Calculated properties

orthorhombic ordered CdSe$_{0.5}$Te$_{0.5}$ (space group #25), neutral Cd vacancy (VCd) (site 5 of 6), 24 atoms/cell | HSE06 (remark: doubtful: the run may have ended in a false, metastable or unconverged electronic or spin state) | calculated largest energy gap near the Fermi level: 1.252 eV | calculated HOMO-LUMO energy gap ΔE$_{HL}$: 0.000 eV | cell spin magnetic moment: 0.000 μ_B | maximum site-projected spin moment: 0.001 μ_B
monoclinic Ag$_4$Y$_4$Se$_3$STe$_4$ (space group #6) | r2SCAN+D3(BJ) | volume per atom: 26.4 Å³/atom
orthorhombic In$_5$Au$_3$Sb(010) surface (space group #44), thickness t = 20.9 Å | r2SCAN+D3(BJ) | DOS within ~0.2 eV of E$_F$: 0.368 states/eV per atom
tetragonal In$_2$CuPd$_3$(110) surface (space group #123), thickness t = 4.6 Å | PBEsol | surface energy σ: 1.07 J/m2
trigonal Ba$_2$SeH$_2$ (space group #164) | HSE06 | formation energy from the elements: -1.24 eV/atom
trigonal ZnAg$_6$Ca$_2$ (space group #164) | MGGAC (remark: doubtful) | DOS within ~0.2 eV of E$_F$: 0.239 states/eV per atom
tetragonal Sn$_2$Pd$_9$V (space group #123), Si substituting for Sn ($\mathrm{Si_{Sn}}$), sublattice concentration 1/4 | r2SCAN+D3(BJ)-ATM | DOS within ~0.4 eV of E$_F$: 0.487 states/eV per atom | spin polarization around the Fermi energy: 33.40 % | maximum site-projected spin moment: 1.643 μ_B
Ag3Sn (space group P63/mmc), (10-10) surface, 10.3 Å film | r2SCAN | calculated VBM–CBM gap: 0.00 eV; vs measured: bulk Ag3Sn (Pmmn): band gap 0 eV (a metal, no gap)
ScAuGa (space group P-6m2), Si substituting for Ga, 1 in 12 | GAM (remark: doubtful) | DOS within ~0.4 eV of E$_F$: 0.585 states/eV per atom
tetragonal W$_2$B (space group #140) | AM05 | DOS within ~0.4 eV of E$_F$: 0.545 states/eV per atom
orthorhombic HgSr$_2$AsSb(010) surface (space group #36), thickness t = 16.7 Å | PBEsol | E$_{vac}$ − E$_{VBM}$: 2.66 eV
tetragonal Pd$_4$Ti$_3$ (space group #139) | MEAM (force field) | lowest zone-center optical phonon frequency (negative if imaginary): 90.11 cm^-1